Crystal & Space group & System & Theory & E$_{vac}$ − E$_{VBM}$ [eV] \\
\hline
Cu2HgGeS3Te & Cm & (010) surface, 4.0 Å film & r2SCAN & 5.83 \\
FrCuO2 & Cmcm & (100) surface, 13.7 Å film & r2SCAN & 3.68 \\
(1 0 1)-oriented Zr$_2$N$_2$O surface & I4/mmm, no. 139 & 11.3 Å film & HSE06 & 5.51 \\
YGaSe2 & R-3m & (11-20) surface, 4.0 Å film & r2SCAN & 5.23 \\
W$_2$S$_3$Te & C2/m, no. 12 & sheet, 2 layers & HSE12s & 4.65 \\
In2PbF4 & I4/mmm & sheet, 4 layers & LDA & 4.75 \\
(0 1 0)-oriented Ba$_3$NF$_3$ surface & P2$_1$/m, no. 11 & 4.0 Å film & HSE06 & 2.73 \\
(0 1 0)-oriented Cd$_3$SSe$_2$ surface & Cc, no. 9 & 19.1 Å film & HSE06 & 6.30 \\
GaAl3N2P2 & P3m1 & (11-20) surface, 3.5 Å film & HISS & 6.71 \\
(0 1 0)-oriented Sr$_2$CdTeO$_6$ surface & C2/m, no. 12 & 8.6 Å film & HSEsol & 7.12 \\
(0 1 0)-oriented Ba$_2$BiNbO$_6$ surface & C2/m, no. 12 & 12.0 Å film & HISS & 6.23 \\
(0 1 0)-oriented Y$_2$Cu$_2$O$_5$ surface & C2/m, no. 12 & 3.9 Å film & PBEsol & 4.83 \\
ZrSn$_3$S$_7$Se & Pm, no. 6 & sheet, 1 layer & HLE17 & 7.78 \\
AsSe$_2$ & - & sheet & HISS & 5.67 \\
InGeS$_3$ & P-31m, no. 162 & sheet, 2 layers & MS0 & 6.49 \\
(0 0 1)-oriented CaPb$_4$S$_5$ surface & Immm, no. 71 & 10.4 Å film & HSE06 & 4.65 \\